First-principles data

Compound	Space group	System	Method	Remark	Result
Sn2AgMgSr	I-4m2	-	PBEsol+D3(BJ)	-	density of states within about 0.2 eV of the Fermi energy 0.210 states/eV per atom
RhSi	P21/c	-	r2SCAN+SOC	-	density of states within about 0.2 eV of the Fermi energy 0.089 states/eV per atom
Al4Ni3Pt	Im-3m	-	LAK	-	enthalpy of formation -0.69 eV per atom
ZnPbSSe	P63mc	at 3 GPa	LDA	-	computed E_g (direct) 1.232 eV
AgPd3Ni	C2/c	-	PBEsol	doubtful: it relaxed to a cell whose proportions differ from the given one's by over 8%	mixing energy relative to Pd4Ag and Ni4Ag in the Immm structure 25.05 meV per atom; Hill-averaged Poisson ratio 0.361; polycrystalline longitudinal elastic wave velocity v_l 4.755 km s⁻¹; polycrystalline transverse sound velocity 2.215 km s⁻¹; elastic-constant Debye temperature T_D 306.5 K
MoFe2ScN	P4/mmm	on the lattice of MoFe2GaN	r2SCAN	-	average nearest-neighbor distance 2.091 Å; mean distance between the scandium site and the 12 closest atoms 2.761 Å
Ga3PAs2	Imm2	-	r2SCAN	-	static ε_r 12.7
NbCuAuAgTe4	P222	-	HISS	-	computed energy band gap 1.60 eV